First-principles data

B2 VTc (110) surface, 6.3 Å slab | HSE06 | N(E) within ~0.2 eV of E_F 0.591 states/eV per atom
LaRhNiAl2 (Cmme), Cu_Rh center, 1/6 substitution | PBEsol | substitutional energy 1.43 eV
ZrTi4Fe5 (P4/mmm) | HSE06 | N(E) within ~0.4 eV of E_F 0.154 states/eV per atom
Nb2W2S5Se3 (Pm), P substituting for Se (site 1 of 3), 1 in 6 | HSE06+D3(BJ) | N(E) within ~0.4 eV of E_F 0.324 states/eV per atom
Sr2CaI6, Se_I center (next to 2 Ca and 1 Sr) in a sheet, 1/18 substitution | HSE06 | electron affinity (EA) 5.01 eV
MgNiIn (100) surface (Pnma), 17.0 Å slab | HSE06 | computed energy gap 0.00 eV
AgCu2Al4 (R-3m), neutral Ag vacancy, 28-atom cell, from the pure elements | HSE06 (remark: doubtful: it includes the strain energy of another functional's geometry) | formation enthalpy 0.72 eV
Sc3SnN2 (P63/mmc), P_N center, 1/12 substitution | r2SCAN | substitutional energy 2.27 eV
MnFeNiGa (F-43m), (110) surface, 8.0 Å film | HSE06 | net spin moment 1.75 μB/atom
1T-titanium disulfide (P-3m1), F_S center, 1/18 substitution | rVV10 | N(E) within ~0.4 eV of E_F 0.428 states/eV per atom
HfV4W4 (Imm2) | PET-MAD-S 1.6 (machine-learned potential) | Voigt–Reuss–Hill shear modulus 68.93 GPa | VRH-averaged elastic modulus E 184.1 GPa | ω_max(Γ) of the simulation cell 292.1 cm^-1 | enthalpy of mixing ΔH_mix from the I4/mmm end members Hf5W4 and V5W4 19.71 meV/atom | isotropic Poisson ratio (VRH) 0.335 | polycrystalline longitudinal elastic wave velocity v_l 4.563 km s⁻¹
VHfNbC3 (P3m1), neutral Va_Hf center, 24 atoms per supercell | PBEsol | N(E) within ~0.4 eV of E_F 0.363 states/eV per atom
Zr2TaSe6 (R-3), 2D form, 1L nanosheet | r2SCAN+D3(BJ) | formation energy from the elements -1.23 eV per atom
In2AsBi (P-4m2) | rSCAN | computed electronic gap between occupied and empty levels 0.000 eV
TiMoAlC (P63mc) | PBEsol (remark: without LO-TO splitting) | maximum zone-center phonon frequency (no LO-TO splitting) 692 cm^-1
Nb4VIr5 (110) surface (P4/mmm), 8.0 Å slab | LDA (remark: doubtful: it includes the strain energy of another functional's geometry) | γ_surf 3.51 J m⁻²